Calculated properties

With ωB97X-D3(BJ), we obtain for gaseous CoCl(CO)3⁺ (quartet, cation of: tricarbonylchlorocobalt) (remark: a ground state's spin is unsure) a Co-Cl distance of 2.092 Å, a Co-C distance (center to ligand) of 2.087 Å, a C-Co-C angle of 110 degrees and a C-Co-Cl angle of 109 degrees.